With PBEsol+U, we obtain for CoPtF6 [R-3] a largest on-site spin moment of 2.776 μ_B.

Calculations on trigonal AcScTeO$_{6}$ [P312, #149] with DFT-r2SCAN yield a static dielectric constant κ of 13.5.

Calculations on Rb2LiIrBr6 [P-3m1] with DFT (LDA) (remark: doubtful: it includes the strain energy of another functional's geometry) yield an enthalpy of formation of -1.41 eV/atom.

Calculations on MgCdHg3S5 [R3m] with DFT-PBEsol yield a calculated min. direct gap of 0.151 eV.